Simulation summary

compound	symmetry	method	remark	result
ScRhSn2	No. 63	r2SCAN	-	absorption of a small sphere in water (400 to 700 nm) 13 μm²/μm³; absorption of a small sphere in water (700 to 1350 nm) 5.2 μm²/μm³
K2NaUTe4	No. 10	r2SCAN+rVV10 shifted to the HSE06 gap	-	refractive index at 589 nm (along b) 2.36; refractive index at 589 nm (at 53° from a) 2.40; refractive index at 589 nm (at 35° from c) 3.07
TiNi5As	No. 123	r2SCAN	-	bulk modulus 187 GPa
TiFeCo4	No. 216	r2SCAN	metallic, and in good metals electrons carry most of the heat	bulk over shear modulus 2.28; longitudinal sound speed 6.18 km/s; transverse sound speed 3.25 km/s; mean sound speed 3.63 km/s; Debye temperature 472 K; minimum lattice thermal conductivity 1.3 W/(m K)
Rh2Ga	No. 194	r2SCAN	-	electrons per atom (filled shells, Rh 4d) 8.3; band centre from the Fermi level (filled shells, Rh 4d) -2.50 eV; electrons per atom (filled shells, Ga 4s) 1.1; band centre from the Fermi level (filled shells, Ga 4s) -7.37 eV; electrons per atom (filled shells, Ga 4p) 2.0; band centre from the Fermi level (filled shells, Ga 4p) -3.97 eV
Ca2Mg3Ga4	No. 64	r2SCAN	-	formation energy -0.32 eV/atom
Ni4Cu3In	Pmma	r2SCAN	-	magnetisation 0.033 T; spin polarisation at Fermi level -23 %
MgCoSi	No. 62	r2SCAN	-	reflectance (450 nm) 51 %; reflectance (550 nm) 50 %; reflectance (633 nm) 49 %; reflectance (650 nm) 49 %
Rb3BS3	No. 14	r2SCAN+rVV10	-	electrons per atom (filled shells, Rb 4p) 6.0; band centre from the valence band top (filled shells, Rb 4p) -10.70 eV; electrons per atom (filled shells, B 2p) 2.3; electrons per atom (filled shells, S 3p) 4.9; band centre from the valence band top (filled shells, S 3p) -1.75 eV
La7Pt2In2	Imm2	r2SCAN	-	mean Bader charge (La) 1.06 e; mean Bader charge (Pt) -2.14 e; mean Bader charge (In) -1.56 e
Y5Pd4In	No. 123	r2SCAN	-	states at the Fermi level 0.54 per eV per atom
red bronze KMo3O9	C2/m	r2SCAN+U	-	hole mass (along b) 0.34 m_e; hole mass (along c) 4.8 m_e
MnCoRh2	No. 123	r2SCAN	-	reflectance (450 nm) 56 %; reflectance (550 nm) 60 %; reflectance (633 nm) 62 %; reflectance (650 nm) 62 %
Sc8P3Se4	No. 12	r2SCAN	-	mean Bader basin volume (Sc) 13.1 Å³; mean Bader basin volume (P) 29.0 Å³; mean Bader basin volume (Se) 28.4 Å³
CaLa2Pd4Ga3	P-4m2	r2SCAN	-	wavelength (dip in reflectance) 440 nm; reflectance (dip in reflectance) 38 %
V12PtGa3	No. 47	r2SCAN	-	electrons per atom (filled shells, V 3d) 4.0; band centre from the Fermi level (filled shells, V 3d) -1.56 eV; electrons per atom (filled shells, Pt 5d) 8.7; band centre from the Fermi level (filled shells, Pt 5d) -4.92 eV; electrons per atom (filled shells, Ga 4s) 1.2; band centre from the Fermi level (filled shells, Ga 4s) -7.33 eV